compound	space group	case	method	remark	net spin moment of the cell [μB]	largest spin moment on one atom [μB]
In<sub>2</sub>Ga<sub>2</sub>SSe<sub>3</sub>	Pm	neutral Ga vacancy defect (next to 1 Ga, 2 S and 1 Se), 32-atom cell	BEEF-vdW	doubtful: the moment doesn't fit the electron count, so bands are partly filled on this k-mesh	0.663	0.095